Calculated properties

| Formula | Symmetry | Theory | Remark | Speed of sound (shear waves, polycrystal) [km s⁻¹] | θ_D from the mean sound velocity [K] |
|---|---|---|---|---|---|
| Ba2Cu2CoO2SeS | Cmmm | PET-OMat-S (machine-learned potential) | doubtful: it relaxed to a cell whose proportions differ from the given one's by over 8% | 2.446 | 307.8 |